Simulation summary

According to r²SCAN, the B(C) defect (site 2 of 3) in Mo₄C₃Si in Pmm2 (doped with 16.7% boron) has a mean density of states in a window of roughly ±0.4 eV centred on EF of 0.417 states/eV per atom. At the HSE level, the Sb(Si) defect in SrRh₆Ge₃Si in P6̄m2 (substitution level 1/6) shows a mean density of states in a window of roughly ±0.4 eV centred on EF of 0.280 states/eV per atom. At the SCAN level, the neutral Vac(Te) defect (site 2 of 3) in Hf₂TiTe₆ in P3̄m1 (36-atom supercell) shows a mean density of states in a window of roughly ±0.4 eV centred on EF of 0.390 states/eV per atom. At the SOGGA11 level, a neutral Sb vacancy (site 1 of 3) in Sr2CaPd3Sb4 in P-4m2 (30-atom cell) shows a mean density of states in a window of roughly ±0.4 eV centred on EF of 0.443 states/eV per atom. According to HSE, a neutral Sc vacancy in Sc2WBiO8 in Cmmm (24-atom cell) has a mean density of states in a window of roughly ±0.4 eV centred on EF of 0.316 states/eV per atom. At the r²SCAN level, the neutral Vac(Zr) defect (next to 3 C and 3 N) in Zr₈C₃N₄ in C2/m (30-atom supercell) shows a mean density of states in a window of roughly ±0.4 eV centred on EF of 0.283 states/eV per atom. According to HSE, the Si(As) defect (site 2 of 4) in Ga₃Al₄N₃As₄ in Imm2 (doped with 25% silicon) (remark: doubtful) has a mean density of states in a window of roughly ±0.4 eV centred on EF of 0.096 states/eV per atom. According to r²SCAN, the Mo(Nb) defect in WC-type NbN in P6̄m2 (doped with 5.56% molybdenum) has a mean density of states in a window of roughly ±0.4 eV centred on EF of 0.085 states/eV per atom. At the GGA-PBEsol level, SnHf2MoS8 in C2/m shows a mean density of states in a window of roughly ±0.4 eV centred on EF of 0.387 states/eV per atom. At the HSE level, the P(Se) defect (site 2 of 2) in Pt₃Se₄ in R3̄m (substitution level 1/16) shows a mean density of states in a window of roughly ±0.4 eV centred on EF of 0.243 states/eV per atom. According to LDA, a neutral Au vacancy (site 2 of 3) in Sr2Au4AgSn3 in P-4m2 (30-atom cell) has a mean density of states in a window of roughly ±0.4 eV centred on EF of 0.425 states/eV per atom. According to HSEsol, the Al(Zn) defect in MgRhZn in I4mm (substitution level 1/9) has a mean density of states in a window of roughly ±0.4 eV centred on EF of 0.215 states/eV per atom. According to r²SCAN, Hg substituting for Al (next to 5 Al and 6 Cu) in eta2-AlCu in C2/m (1 in 15) has a mean density of states in a window of roughly ±0.4 eV centred on EF of 0.191 states/eV per atom. According to GGA-PBEsol, a neutral Cr vacancy (next to 4 Cr and 4 V) in VCr5 in Cmmm (24-atom cell) has a mean density of states in a window of roughly ±0.4 eV centred on EF of 0.741 states/eV per atom. At the HSE level, Mn substituting for Cu (8-fold site) in CuFeSb in R3m (1 in 8) shows a mean density of states in a window of roughly ±0.4 eV centred on EF of 0.327 states/eV per atom, a spin polarisation in the vicinity of the Fermi level of -15.69 %, a total magnetic moment per cell of 26.52 μ_B and a maximum atom-resolved spin moment of 3.982 μ_B. According to GGA-PBEsol, the neutral Vac(Ir) defect in Ta₂IrGa₃ in P6₃/mmc (36-atom supercell) (remark: doubtful: the average over energy may be far from the value at the Fermi level itself, and can even change the other way) has a mean density of states in a window of roughly ±0.4 eV centred on EF of 0.497 states/eV per atom.